DFT results

P2TeS6 (space group R3)
functional: DFT-r2SCAN
powder d_eff: 30.2 pm/V
largest nonlinear optical coefficient d with fundamental and second harmonic polarised in the same direction: 41.5 pm/V
Miller's rule coefficient Δ: 0.096 pm/V

Cd3BeS4 (space group I-42m)
functional: DFT-r2SCAN
powder d_eff: 9.90 pm/V
largest nonlinear optical coefficient d with fundamental and second harmonic polarised in the same direction: 13.5 pm/V
Miller's rule coefficient Δ: 0.114 pm/V

Au₂B₂SeS₃ (space group C2, monoclinic)
functional: DFT-r2SCAN
powder d_eff: 33.4 pm/V
largest nonlinear optical coefficient d with fundamental and second harmonic polarised in the same direction: 58.5 pm/V
Miller's rule coefficient Δ: 0.056 pm/V

Zn₂BeO₃ (space group Imm2, orthorhombic)
functional: DFT-r2SCAN
powder d_eff: 3.82 pm/V
largest nonlinear optical coefficient d with fundamental and second harmonic polarised in the same direction: 6.71 pm/V
Miller's rule coefficient Δ: 0.180 pm/V

HgBeTe2 (space group Pna21)
functional: DFT-r2SCAN
powder d_eff: 56.7 pm/V
largest nonlinear optical coefficient d with fundamental and second harmonic polarised in the same direction: 120 pm/V
Miller's rule coefficient Δ: 0.103 pm/V

Zn₃Te₂Se (space group Cc, monoclinic)
functional: DFT-r2SCAN
powder d_eff: 34.9 pm/V
largest nonlinear optical coefficient d with fundamental and second harmonic polarised in the same direction: 48.2 pm/V
Miller's rule coefficient Δ: 0.131 pm/V

Ba₁₂Cl₅F₁₉ (space group P6̄2m, hexagonal)
functional: DFT-r2SCAN
powder d_eff: 0.09 pm/V
largest nonlinear optical coefficient d with fundamental and second harmonic polarised in the same direction: 0.13 pm/V
Miller's rule coefficient Δ: 0.021 pm/V

AuScS2 (space group R3m)
functional: DFT-r2SCAN
powder d_eff: 30.4 pm/V
largest nonlinear optical coefficient d with fundamental and second harmonic polarised in the same direction: 41.2 pm/V
Miller's rule coefficient Δ: 0.043 pm/V

KCu2NbS4 (space group Ama2)
functional: DFT-r2SCAN
powder d_eff: 6.64 pm/V
largest nonlinear optical coefficient d with fundamental and second harmonic polarised in the same direction: 9.39 pm/V
Miller's rule coefficient Δ: 0.103 pm/V

Ag2GeSeS2 (space group Cmc21)
functional: DFT-r2SCAN
powder d_eff: 37.6 pm/V
largest nonlinear optical coefficient d with fundamental and second harmonic polarised in the same direction: 63.0 pm/V
Miller's rule coefficient Δ: 0.115 pm/V

Al₄SnO₇ (space group Pmn2₁, orthorhombic)
functional: DFT-r2SCAN
powder d_eff: 0.30 pm/V
largest nonlinear optical coefficient d with fundamental and second harmonic polarised in the same direction: 0.61 pm/V
Miller's rule coefficient Δ: 0.035 pm/V

BaAlSiH (space group P3m1, trigonal)
functional: DFT-r2SCAN
powder d_eff: 169 pm/V
largest nonlinear optical coefficient d with fundamental and second harmonic polarised in the same direction: 328 pm/V
Miller's rule coefficient Δ: 0.126 pm/V